{"formula": "β-W(100) on triclinic Ca2V2O7(101)", "xc": "r2SCAN+rVV10 with HSE06 band edges", "remark": "this method failed a lab check: a barrier's change between two metals on one substrate", "Ec − EF at the interface [eV]": 0.750, "EF − Ev at the interface [eV]": 3.76}
{"formula": "fcc Pd(110) on SiO2(100) (P4_12_12), coincidence cell 4", "experiment": "Pd on SiO2 (amorphous): Schottky barrier for electrons = 4.2 eV (film)", "xc": "r2SCAN+rVV10 with HSE06 band edges", "remark": "this method failed a lab check: a barrier's change between two metals on one substrate", "Ec − EF at the interface [eV]": 4.35, "EF − Ev at the interface [eV]": 3.20}
{"formula": "cubic TiN(100) on cubic Na2S(111)", "xc": "r2SCAN+rVV10 with HSE06 band edges", "remark": "this method failed a lab check: a barrier's change between two metals on one substrate", "Ec − EF at the interface [eV]": 0.966, "EF − Ev at the interface [eV]": 2.62}
{"formula": "P4/mmm TiAl(110) on P-62m SrAs(10-10)", "xc": "r2SCAN+rVV10 with HSE06 band edges", "remark": "this method failed a lab check: a barrier's change between two metals on one substrate", "Ec − EF at the interface [eV]": -0.0576, "EF − Ev at the interface [eV]": 0.629}
{"formula": "Ru(0001) deposited on ZrSiO4(101)", "xc": "r2SCAN+rVV10 with HSE06 band edges", "Ec − EF at the interface [eV]": 2.97}
{"formula": "Fm-3m PaAs(100) on F-43m BN(100)", "xc": "r2SCAN+rVV10 with HSE06 band edges", "remark": "this method failed a lab check: a barrier's change between two metals on one substrate", "Ec − EF at the interface [eV]": 2.69, "EF − Ev at the interface [eV]": 3.11}
{"formula": "Cu(001) deposited on CdF2(111)", "xc": "r2SCAN+rVV10 with HSE06 band edges", "Ec − EF at the interface [eV]": 0.412}
{"formula": "α-In2Se3 monolayer (octahedral In down) in contact with As(01-12)", "xc": "r2SCAN+rVV10 with HSE06 band edges", "remark": "this method failed a lab check: a barrier's change between two contacts, against spectra", "Ec − EF at the interface [eV]": -0.321, "EF − Ev at the interface [eV]": 1.86}